formula; space group; theory; density of states at the Fermi energy [per eV per atom]
La3Ni8Rh; R-3m; r2SCAN meta-GGA; 0.58
YbFeGe; C2/m; r2SCAN meta-GGA; 1.09